Simulation summary

HSE06 predicts that HfZrH<sub>4</sub> in P4/mmm, no. 123 (remark: doubtful: it includes the strain energy of another functional's geometry) has an energy of mixing from ZrH2 and HfH2 in the I4/mmm structure of -1.115 meV/atom.